DFT results

A hydrogen–rhenium defect pair (H_i–Re_W) in 2H-WSe2 (P63/mmc, #194) (2H polytype, at the measured lattice, charge +1, C2v symmetry) was studied in RPBE, where its mean distance from H to 2 W neighbours (for the defect's H, 72-site cell, one k-point) equals 1.864 Å.